{"compound": "Sr3Se2S", "space_group": "Cc", "system": "(33-1) surface plane", "method": "r²SCAN+rVV10", "surface energy [J/m²]": 0.54}
{"compound": "GaTi4N3", "space_group": "P63/mmc", "system": "(20-21) surface plane", "method": "DFT-r2SCAN", "surface energy [J/m²]": 2.28}